First-principles data

| formula | symmetry | method | remark | alloy formation enthalpy from the Pmm2 parent compounds Pb$_2$SeTe and Sn$_2$SeTe [meV/atom] |
|---|---|---|---|---|
| SnPbSeTe | C2 | LDA | doubtful: it includes the strain energy of another functional's geometry | 4.281 |